detailed balance with unit sticking on optB88-vdW//rev-vdW-DF2 run on Al(MeCp)(CH3)2 adsorbed on Al/Sc-terminated Al3Sc(111) (remark: the same calculation in rev-vdW-DF2 missed its lab check on binding energies; some starts fell apart, so it may be short-lived) finished: common logarithm of the desorption rate coefficient k_des in s⁻¹ at 200 °C = 2.2, common logarithm of the desorption rate coefficient k_des in s⁻¹ at 300 °C = 5.0, common logarithm of the desorption rate coefficient k_des in s⁻¹ at 400 °C = 7.0
detailed balance with unit sticking on r2SCAN+rVV10//rev-vdW-DF2 run on SiCl3OCH(CH2N(CH3)2)(CH3) fragment on the NiSi2(111) surface terminated by Si (remark: the same calculation in rev-vdW-DF2 missed its lab check on binding energies) finished: common logarithm of the desorption rate coefficient k_des in s⁻¹ at 200 °C = 6.1, common logarithm of the desorption rate coefficient k_des in s⁻¹ at 300 °C = 8.3, common logarithm of the desorption rate coefficient k_des in s⁻¹ at 400 °C = 9.8